Relaxed structures from a DFT study of the aqueous equilibrium [Ti(H2O)7]⁴⁺ + F⁻ ⇌ [TiF(H2O)5]³⁺ + 2 H2O

They can include metastable forms and fragments. Learned potentials proposed many of the starting structures.

A dissolved species (1 F, 12 H, 6 O and 1 Ti atoms, charge +3, singlet), relaxed in B3LYP-D4 in a continuum of water:
20
pbc="F F F"
Ti 0.386 -0.163 0.047
F 2.109 -0.481 0.148
O 0.744 0.651 -1.845
O 0.926 1.858 0.372
O 0.215 -2.008 1.04
O -0.261 -1.563 -1.314
O -1.534 0.54 -0.15
O 0.006 0.298 2.011
H 0.364 1.513 -2.094
H 0.777 0.097 -2.645
H 1.776 2.147 -0.008
H 0.268 2.539 0.134
H 0.793 -2.145 1.815
H -0.68 -2.294 1.306
H -0.885 -1.35 -2.033
H -0.426 -2.48 -1.028
H -1.99 0.584 -1.01
H -1.926 1.211 0.437
H -0.011 1.236 2.273
H -0.65 -0.187 2.545

A dissolved species (1 F, 14 H, 7 O and 1 Ti atoms, charge +3, singlet), relaxed in B3LYP-D4 in a continuum of water:
23
pbc="F F F"
Ti 0.06 0.254 0.213
F 0.619 1.524 1.336
O -0.731 -0.3 2.144
O 0.251 -0.556 -1.715
O 2.154 0.67 -0.367
O -1.849 1.046 0.053
O -1.397 -1.436 0.018
O 0.073 1.969 -1.106
O 1.175 -1.343 0.885
H -1.563 -0.807 2.139
H -0.836 0.438 2.77
H 0.323 -1.52 -1.831
H 0.797 -0.14 -2.405
H 2.63 0.019 -0.913
H 2.724 0.847 0.403
H -1.937 2.015 0.005
H -2.581 0.71 0.601
H -1.02 -2.333 -0.017
H -2 -1.371 -0.744
H -0.44 1.916 -1.932
H 0.986 2.2 -1.357
H 1.774 -1.835 0.294
H 0.79 -1.967 1.526

A dissolved species (1 F, 10 H, 5 O and 1 Ti atoms, charge +3, singlet), relaxed in B3LYP-D4 in a continuum of water:
17
pbc="F F F"
Ti 0.459 0.155 -0.013
F 2.102 0.744 -0.091
O 0.803 -1.511 -1.065
O 0.797 -0.835 1.661
O 0.002 1.123 -1.674
O -0.261 1.68 1.068
O -1.459 -0.523 0.036
H 0.601 1.707 -2.181
H 1.64 -0.854 2.155
H 0.135 -1.386 2.122
H -1.782 -1.332 -0.4
H 0.808 -2.401 -0.661
H -0.881 1.12 -2.091
H -0.798 2.392 0.671
H -2.208 -0.069 0.463
H -0.514 1.581 2.006
H 0.556 -1.592 -2.006

A dissolved species (1 F, 12 H, 6 O and 1 Ti atoms, charge +3, singlet), relaxed in B3LYP-D4 in a continuum of water:
20
pbc="F F F"
Ti -0.134 -0.38 0.134
F -0.703 -1.941 0.694
O 0.364 -1.079 -1.748
O -1.779 -0.103 -1.132
O -1.724 0.422 1.275
O 0.526 1.423 -0.544
O 0.698 0.3 1.888
O 1.81 -1.169 0.303
H 2.54 -0.638 -0.07
H -1.722 0.558 -1.849
H 1.264 -1.004 -2.112
H 0.43 1.135 2.314
H 1.649 0.161 2.046
H -1.892 1.38 1.198
H -1.774 0.199 2.223
H 1.952 -2.089 0.011
H -0.267 -1.075 -2.49
H -2.628 0.045 -0.676
H 0.461 1.731 -1.465
H 0.927 2.125 -0.001

A dissolved species (1 F, 12 H, 6 O and 1 Ti atoms, charge +3, singlet), relaxed in B3LYP-D4 in a continuum of water:
20
pbc="F F F"
Ti -0.08 -0.394 0.143
F -0.788 -1.912 0.667
O 0.506 -0.918 -1.753
O -1.758 -0.242 -1.148
O -1.606 0.535 1.247
O 0.419 1.478 -0.544
O 0.816 0.297 1.851
O 1.751 -1.402 0.37
H 2.563 -0.927 0.105
H -1.883 0.615 -1.598
H 1.43 -0.839 -2.054
H 0.663 1.194 2.202
H 1.724 0.028 2.081
H -1.936 1.401 0.946
H -1.575 0.553 2.22
H 1.81 -2.293 -0.023
H -0.081 -0.725 -2.507
H -2.62 -0.471 -0.755
H 0.281 1.752 -1.469
H 0.365 2.273 0.018

A dissolved species (1 F, 12 H, 6 O and 1 Ti atoms, charge +3, singlet), relaxed in B3LYP-D4 in a continuum of water:
20
pbc="F F F"
Ti -0.18 -0.35 0.154
F -0.633 -1.961 0.678
O 0.293 -1.172 -1.71
O -1.74 0.121 -1.097
O -1.811 0.262 1.339
O 0.619 1.403 -0.563
O 0.629 0.369 1.899
O 1.81 -1.051 0.301
H 2.496 -0.52 -0.146
H -1.622 0.587 -1.946
H 1.132 -0.939 -2.147
H 0.296 1.181 2.324
H 1.596 0.33 2.02
H -1.995 1.219 1.391
H -1.856 -0.082 2.251
H 1.965 -1.979 0.045
H -0.382 -1.286 -2.402
H -2.596 0.39 -0.715
H 0.58 1.644 -1.506
H 1.4 1.834 -0.172

A dissolved species with 12 outer waters (1 F, 34 H, 17 O and 1 Ti atoms, charge +3, singlet), relaxed in B3LYP-D4 in a continuum of water:
53
pbc="F F F"
Ti 1.287 0.001 -0.205
F 3.015 0.343 -0.533
O 1.291 -1.594 -1.434
O 1.723 -1.187 1.269
O 0.813 1.182 -1.707
O 0.916 1.468 1.056
O -0.676 -0.425 0.002
H 1.366 1.256 -2.566
H 2.679 -1.426 1.531
H 1.068 -1.469 2.019
H -1.161 -0.973 -0.684
H 0.844 -2.446 -1.152
H -0.134 1.498 -1.87
H 0.387 2.279 0.712
H -1.334 0.121 0.52
H 0.525 1.25 1.974
H 1.176 -1.498 -2.426
O -0.338 0.919 3.244
H -0.269 1.533 4.019
H -1.221 1.048 2.833
O -0.027 2.544 5.396
H -0.769 2.529 6.022
H 0.082 3.482 5.17
O -0.055 -3.78 -0.767
H -0.108 -3.966 0.185
H 0.22 -4.615 -1.179
O 0.166 -1.728 3.188
H -0.636 -2.212 2.936
H -0.123 -0.794 3.356
O 2.174 1.143 -3.873
H 1.844 0.262 -4.163
H 1.889 1.77 -4.557
O -1.89 -1.948 -1.787
H -1.514 -1.763 -2.663
H -1.438 -2.769 -1.492
O -1.597 2.12 -1.947
H -2.35 1.475 -1.841
H -1.782 2.627 -2.752
O -2.403 1.005 1.432
H -2.56 1.873 1.024
H -3.282 0.606 1.535
O -3.615 0.343 -1.654
H -4.012 0.457 -0.776
H -3.196 -0.539 -1.623
O -0.465 3.452 0.182
H -1.093 3.772 0.849
H -1.013 3.07 -0.544
O 1.051 -1.372 -4.061
H 0.13 -1.355 -4.37
H 1.467 -2.109 -4.539
O 4.153 -1.789 1.879
H 4.215 -2.582 2.436
H 4.583 -1.087 2.395

A dissolved species with 12 outer waters (1 F, 36 H, 18 O and 1 Ti atoms, charge +3, singlet), relaxed in B3LYP-D4 in a continuum of water:
56
pbc="F F F"
Ti -0.07 -1.511 0.618
F -0.498 -3.095 1.331
O 0.437 -2.155 -1.237
O -1.784 -1.431 -0.512
O -1.474 -0.576 1.77
O 0.559 0.292 0.014
O 0.856 -0.895 2.459
O 1.962 -2.25 0.732
H 2.669 -1.595 0.456
H -1.767 -0.891 -1.36
H 1.285 -1.829 -1.685
H 0.898 0.095 2.569
H 1.76 -1.235 2.56
H -1.934 0.239 1.395
H -1.376 -0.44 2.758
H 2.1 -3.039 0.183
H -0.206 -2.396 -1.974
H -2.683 -1.272 -0.096
H 0.662 0.615 -0.937
H 0.708 1.021 0.68
O 3.823 -0.536 -0.077
H 4.738 -0.737 0.179
H 3.672 0.384 0.195
O 0.823 0.911 -2.493
H 1.176 1.775 -2.755
H 1.523 0.237 -2.692
O -1.12 -2.73 -3.279
H -1.442 -1.814 -3.421
H -0.585 -2.941 -4.06
O -1.424 3.138 2.701
H -1.375 4.109 2.504
H -1.768 3.067 3.606
O -1.278 5.792 2.132
H -0.373 6.085 1.938
H -1.788 6.037 1.343
O -1.422 -0.172 4.381
H -2.231 0.289 4.655
H -0.699 0.414 4.658
O 2.519 -1.167 -2.451
H 2.972 -1.708 -3.146
H 3.174 -0.959 -1.751
O 3.621 -2.665 -4.432
H 4.288 -2.198 -4.961
H 4.071 -3.471 -4.131
O -2.713 1.557 0.899
H -2.402 1.822 0.019
H -2.328 2.221 1.527
O 0.843 1.766 2.171
H 0.043 2.303 2.419
H 1.619 2.314 2.357
O -4.202 -0.862 0.434
H -4.867 -0.868 -0.272
H -4.05 0.081 0.637
O -1.704 -0.087 -2.788
H -0.843 0.395 -2.794
H -2.393 0.566 -2.979

A dissolved species with 12 outer waters (1 F, 36 H, 18 O and 1 Ti atoms, charge +3, singlet), relaxed in B3LYP-D4 in a continuum of water:
56
pbc="F F F"
Ti -1.327 -1.231 0.306
F -2.483 -2.42 0.984
O -1.328 -1.908 -1.619
O -2.889 -0.262 -0.725
O -2.132 0.185 1.565
O -0.002 0.118 -0.329
O -0.098 -1.161 2.016
O 0.025 -2.862 0.234
H 0.941 -2.596 -0.107
H -2.641 0.339 -1.499
H -0.467 -2.078 -2.1
H 0.234 -0.236 2.183
H 0.727 -1.71 2.055
H -2.053 1.156 1.278
H -1.996 0.142 2.558
H -0.282 -3.586 -0.337
H -2.021 -1.711 -2.325
H -3.488 0.238 -0.147
H 0.224 0.356 -1.295
H 0.516 0.658 0.333
O 2.455 -2.09 2.266
H 2.908 -1.265 2.562
H 2.77 -2.8 2.845
O 0.943 -2.177 -2.967
H 1.652 -2.448 -2.356
H 0.978 -2.796 -3.712
O 3.534 0.403 2.764
H 3.745 0.668 3.674
H 4.337 0.593 2.253
O 1.074 1.208 1.805
H 0.777 2.095 2.111
H 1.993 1.063 2.124
O -1.978 2.666 0.815
H -1.645 2.698 -0.096
H -1.282 3.097 1.363
O 2.559 2.238 -3.334
H 2.447 2.752 -4.149
H 2.698 2.903 -2.642
O 2.437 -2.093 -0.443
H 2.382 -1.142 -0.63
H 2.673 -2.139 0.517
O -0.002 3.644 2.489
H -0.293 3.781 3.405
H 0.477 4.454 2.251
O -2.196 1.113 -2.844
H -2.424 2.049 -2.947
H -1.213 1.045 -2.923
O -1.881 0.137 4.196
H -0.961 0.267 4.476
H -2.372 0.862 4.613
O -3.006 -1.421 -3.581
H -2.857 -0.452 -3.627
H -2.656 -1.777 -4.412
O 0.484 0.574 -2.8
H 1.238 1.183 -3.009
H 0.748 -0.328 -3.083

A dissolved species with 12 outer waters (1 F, 38 H, 19 O and 1 Ti atoms, charge +3, singlet), relaxed in B3LYP-D4 in a continuum of water:
59
pbc="F F F"
Ti 0.83 -0.482 0.729
F 1.407 0.431 2.165
O -0.348 -2.1 1.214
O 0.04 -1.021 -1.089
O 2.542 -0.51 -0.375
O -0.994 0.349 1.139
O -2.398 -1.881 -0.527
O 0.881 1.469 -0.186
O 2.015 -1.929 1.654
H -1.233 -2.093 0.768
H -0.511 -2.233 2.213
H -0.905 -1.34 -1.075
H 0.184 -0.541 -1.96
H 2.681 0.1 -1.153
H 3.405 -0.627 0.125
H -1.4 1.06 0.592
H -1.467 0.252 2.025
H -2.84 -2.612 -0.983
H -3.035 -1.121 -0.506
H 0.009 1.873 -0.402
H 1.454 1.596 -0.981
H 2.975 -1.693 1.724
H 1.971 -2.844 1.236
O 2.481 1.242 -2.319
H 3.154 1.758 -2.788
H 1.813 0.919 -2.971
O -3.948 0.35 -0.364
H -3.311 1.087 -0.49
H -4.652 0.492 -1.017
O -2.289 0.037 3.375
H -2.237 0.774 4.004
H -3.235 0.005 3.055
O -1.79 2.204 -0.627
H -2.009 3.109 -0.359
H -1.761 2.201 -1.624
O -0.847 -2.257 3.735
H -1.382 -3.021 4
H -1.453 -1.477 3.771
O 5.356 1.099 2.724
H 5.998 1.663 2.264
H 5.799 0.848 3.55
O 0.29 0.193 -3.418
H 0.192 -0.383 -4.192
H -0.436 0.869 -3.471
O 4.508 -1.001 1.27
H 4.876 -0.244 1.801
H 5.254 -1.572 1.031
O -4.723 -0.006 2.272
H -4.502 0.12 1.319
H -5.164 -0.869 2.318
O 1.915 -4.349 0.613
H 1.028 -4.515 0.256
H 2.51 -4.453 -0.146
O -1.595 2.12 -3.297
H -2.428 1.987 -3.775
H -1.207 2.965 -3.648
O -0.384 4.386 -4.139
H -0.884 5.2 -3.967
H -0.2 4.41 -5.092

A dissolved species with 12 outer waters (1 F, 38 H, 19 O and 1 Ti atoms, charge +3, singlet), relaxed in B3LYP-D4 in a continuum of water:
59
pbc="F F F"
Ti 0.442 0.9 0.045
F 0.922 2.325 1.065
O -0.527 0.609 2.004
O 0.923 -0.115 -1.67
O 2.686 1.367 -0.446
O -1.417 1.66 -0.314
O -0.958 -0.813 -0.124
O 0.566 2.443 -1.464
O 1.528 -0.485 1.016
H -1.2 -0.088 1.961
H -1.012 1.429 2.301
H 1.135 -1.092 -1.667
H 1.389 0.287 -2.459
H 3.221 0.557 -0.591
H 3.092 1.822 0.31
H -1.463 2.651 -0.223
H -2.24 1.319 0.175
H -0.563 -1.722 -0.045
H -1.387 -0.776 -1.019
H 0.029 2.254 -2.287
H 1.493 2.541 -1.741
H 2.342 -0.871 0.582
H 1.162 -1.14 1.686
O -1.69 4.243 0.324
H -2.461 4.718 -0.025
H -0.94 4.848 0.209
O -2.002 2.746 2.669
H -1.909 3.209 3.515
H -1.883 3.423 1.966
O 1.857 0.947 -3.895
H 2.091 0.287 -4.565
H 0.951 1.246 -4.126
O 0.733 -2.328 2.694
H 0.044 -2.079 3.329
H 1.507 -2.65 3.229
O -0.044 -3.322 0.297
H -0.728 -4.008 0.308
H 0.219 -3.166 1.236
O -2.117 -0.533 -2.575
H -1.993 -1.301 -3.157
H -3.08 -0.433 -2.501
O -0.805 1.711 -3.629
H -1.34 0.942 -3.321
H -1.424 2.316 -4.065
O -3.593 1.091 0.988
H -3.617 0.135 1.232
H -3.331 1.569 1.798
O -3.392 -1.636 1.302
H -2.538 -1.565 0.834
H -3.166 -1.976 2.182
O 3.615 -1.262 -0.393
H 4.382 -1.705 0
H 3.149 -1.926 -0.952
O 1.672 -2.662 -1.678
H 1.083 -3.089 -1.009
H 1.581 -3.17 -2.499
O 2.925 -3.188 4.008
H 3.295 -2.522 4.61
H 2.785 -3.97 4.566
